DFT results

| crystal | system | method | work function with the adsorbate [eV] |
|---|---|---|---|
| bare Cu(111) | intact adsorbed benzene, coverage 1.14 per nm² | r²SCAN on r²SCAN+rVV10 geometries | 3.93 |